Computed values

With PBEsol, we obtain for V₂ZnN (space group R-3m) a ΘD (elastic) of 605.1 K.